Q: What does r2SCAN+U give for lithium manganese(II) phosphate (Cmcm, orthorhombic)?
A: The square root of the per-axis mean-square displacement (MSD) of Li at 298 K is 0.125 angstrom, the square root of the per-axis mean-square displacement (MSD) of Mn at 298 K is 0.082 angstrom, the square root of the per-axis mean-square displacement (MSD) of P at 298 K is 0.067 angstrom and the square root of the per-axis mean-square displacement (MSD) of O at 298 K is 0.087 angstrom.

Task: estimate the DFT-r2SCAN result for DyPtAs (P63/mmc).
Answer: square root of the per-axis mean-square displacement (MSD) of Dy at 298 K 0.088 angstrom, square root of the per-axis mean-square displacement (MSD) of Pt at 298 K 0.093 angstrom and square root of the per-axis mean-square displacement (MSD) of As at 298 K 0.082 angstrom